1. porous organosilicate glass (SiCOH) with two methyl groups to three Si (modelled as Si27C18O45H54), reaction Si-CH3 + CH3OH → Si-OCH3 + CH4 of one molecule with one Si-CH3 bond, at the bond with the lowest transition state found: rev-vdW-DF2 on r2SCAN+rVV10 geometries (remark: barely checked against measurements; the glass is a bond-switching model; probably about 0.2 eV too low, to judge by coupled cluster on molecules) activation barrier (from the molecule's lowest state beside the bond) 2.01 eV
2. amorphous In-Zn-O with In:Zn = 5:1, O atom (bonded to 4 In; 3.64 Å from the defect) at interstitial H (charge -1; as a hydroxyl; nearest metals Zn at 2.6 Å, In at 2.6 Å, In at 2.7 Å, In at 2.8 Å and In at 2.8 Å): HSE06 on r2SCAN geometries (remark: such values missed their lab check; a learned potential made the glass; it may ionize in a larger cell; metals trap two of the electrons, and in HSE06 such forms are almost never as stable as charge +1; includes a lasting rearrangement of the glass) quadrupole coupling C_Q of ¹⁷O -1.29 MHz
3. a-TiSi₂O₆, one CH4 molecule, at one cell's bottleneck, in a ring of 3 Ti, 4 Si and 7 O atoms, centred 2.17 Å from the nearest atom of the undisturbed glass, closest contact H to O 2.09 Å, at the transition state: r2SCAN+rVV10 (remark: a learned potential made the glass) Bader charge of the molecule 0.01 e, longest bond length in the molecule 1.085 Å, largest displacement of an atom of the glass 0.57 Å, strain energy of the glass 0.88 eV
4. wurtzite-type AlN(0001) capacitor with Ti-terminated TiN(111) electrodes at zero bias, 8 cation planes thick, rock-salt TiN strained to fit the film, abrupt single-domain model, with 1/3 N removed for each outermost cation at its top interface, polarized toward the top interface: RPBE on r2SCAN+rVV10 geometries (remark: not checked against measurements; includes any change in the interface's reconstruction) energy change from the stoichiometric interface (relative to N2 at 0 K, uncorrected) 3.14 eV per N removed